formula & case & functional & remark & result \\
\hline
Si(100)(2×1)-F, one F atop each dimer atom & etch step (*Si)SiF3 + HF(g) → *SiH + SiF4(g) (HF breaking the last Si-Si back bond; once the site has reacted with 2 F2), lateral cell area of 1.18 nm² & HSE06-D3(BJ)//r2SCAN+rVV10 & r2SCAN+rVV10 missed its lab check on barriers & forward activation barrier starting from the adsorbed reactant 1.62 eV; TS energy relative to separated reactants 1.43 eV; backward barrier from the adsorbed product state 3.21 eV; Ea,overall (largest rise from any state to a later one, incl. desorption) 1.62 eV \\
a-SiO2 with 4.1 OH/nm² & etch step (*O)2SiF(OH) + HF(g) + HF(g) → (*O)SiF2(OH) + *OH + HF(g) (HF breaking the Si-O back bond, with a second HF as the proton's relay), Si site with initial d(Si–F) = 1.59 Å and d(Si–O) = 1.59, 1.61, 1.63 Å, 1.45 nm² supercell & r2SCAN+rVV10 & this method missed its lab check on barriers; one patch of a glass that a learned potential made; one site of one small amorphous model; the reference surface relaxed to a lower form; the surface is metastable, as it has a lower form & forward activation barrier starting from the adsorbed reactant 0.82 eV; TS energy relative to separated reactants -0.44 eV; backward barrier from the adsorbed product state 0.64 eV \\
β-Si3N4(0001) surface terminated with 6.0 Si-H and 6.0 NH groups per nm² & reaction Si-H* + aniline → Si-NHPh* + H2, lateral cell area: 1.50 nm² & HSE06-D3(BJ)//r2SCAN+rVV10 & r2SCAN+rVV10 missed its lab check on barriers & ETS − EIS, with the adsorbed state as initial state (IS) 2.38 eV; TS energy relative to separated reactants 1.63 eV \\
hydroxylated m-HfO2(-111) with 2.3 terminal and 2.3 bridging OH groups per nm² & reaction O-H* + TiCl4 → O-TiCl3* + HCl (first ligand exchange), 1.31 nm² slab cell & r2SCAN+rVV10 & this method missed its lab check on barriers; a lower path may exist & surface reaction barrier from the adsorbed reactant, E_act 0.41 eV; transition state energy with respect to the isolated reactants -1.49 eV; backward barrier from the adsorbed products 0.67 eV \\
Si(001)-(2×1):Cl with a single C atom directly beneath the reaction site & reaction SiH4(g) + Cl* → H* + SiH3Cl(g) (exchange with a surface group; the two bonds swap partners) at a surface Si atom, 2.36 nm² slab cell & RPBE//r2SCAN+rVV10 & not checked against measurements & surface reaction barrier from the adsorbed reactant, E_act 2.03 eV; transition state energy with respect to the isolated reactants 2.11 eV; backward barrier from the adsorbed products 2.31 eV; Ea,overall incl. desorption (largest energy increase from any state to a later one) 2.11 eV \\
clean Si-terminated Ge(001)-(2×1) & reaction Si2H6(g) → Si2H5* + H* (dissociative adsorption) at the two atoms of one dimer (bare Si and bare Si), 2.56 nm² slab cell & RPBE//r2SCAN+rVV10 & r2SCAN+rVV10 missed its lab check on barriers & surface reaction barrier from the adsorbed reactant, E_act 0.18 eV; transition state energy with respect to the isolated reactants 0.36 eV; barrier for the reverse reaction 1.88 eV; Ea,overall (largest energy increase from any state to a later one) 0.36 eV \\
Cu (111), bare & reaction HfCp2Cl2 → C10H9Cl2Hf* + H* (by C-H scission; HfCp2Cl2 = dichlorobis(cyclopentadienyl)hafnium), lateral cell area: 0.88 nm² & rev-vdW-DF2//r2SCAN+rVV10 & r2SCAN+rVV10 missed its lab check on barriers & ETS − EIS, with the adsorbed state as initial state (IS) 1.40 eV; TS energy relative to separated reactants 0.65 eV \\
pristine (100) surface of TiN & reaction [C4H9S]* + Mo(PhEt)2 → [C4H9S]Mo(PhEt)* + PhEt (Mo(PhEt)2 = bis(ethylbenzene)molybdenum) at a full inhibitor layer of butanethiol (bound by BuSH → C4H9S* + ½ H2; 5.6 per nm²), less one molecule per cell,, lateral cell area: 1.78 nm² & r2SCAN+rVV10 & not checked against measurements; from a constrained structure, not a true saddle; its electronic state is in doubt; the reference layer relaxed to a lower form & ETS − EIS, with the adsorbed state as initial state (IS) 3.45 eV \\
hydroxyl-terminated α-Al2O3(0001), 15.3 bridging OH per nm² & reaction O-AlMe(OiPr)* → O-AlHMe* + Me2C=O (β-hydride elimination; following O-H* + AlMe2(OiPr) → O-AlMe(OiPr)* + CH4; the grafted Al is bonded to one O and one OH of the surface), 1.37 nm² slab cell & RPBE//r2SCAN+rVV10 & not checked against measurements; a lower path may exist & energy barrier 2.32 eV; backward barrier from the adsorbed products 0.71 eV; Ea,overall incl. desorption (largest energy increase from any state to a later one) 2.32 eV \\
hydroxylated wurtzite ZnO(0001) with 5.6×10¹⁴ cm⁻² bridging OH groups & reaction O-H* + AlCl3 → O-AlCl2* + HCl (first ligand exchange), 1.08 nm² slab cell & HSE06-D3(BJ)//r2SCAN+rVV10 & r2SCAN+rVV10 missed its lab check on barriers; the polar slab has an unscreened field & forward barrier from an intermediate state 2.39 eV; transition state energy with respect to the isolated reactants -2.27 eV; reverse activation barrier with an intermediate as starting state 1.77 eV \\